Computed values

1. sodium molybdate in Cmcm, element: Na, temperature: 600, vacancies: 2: PET-MAD, by classical dynamics (remark: an upper limit) base-10 logarithm of the sodium tracer diffusivity D* (or its upper bound) at 600 K and 2% vacancies on the Na sublattice, by MD using a universal MLIP -7.76 cm²/s, log₁₀ Na-ion conductivity (or upper bound) at 600 K with 2% Na vacancies from MD with a universal interatomic potential -3.01 S/cm
2. BaNa₄O₃ in R3̄, element: Na, temperature: 600, vacancies: 2: PET-MAD, by classical dynamics base-10 logarithm of the sodium tracer diffusivity D* (or its upper bound) at 600 K and 2% vacancies on the Na sublattice, by MD using a universal MLIP -6.04 cm²/s, log₁₀ Na-ion conductivity (or upper bound) at 600 K with 2% Na vacancies from MD with a universal interatomic potential -0.75 S/cm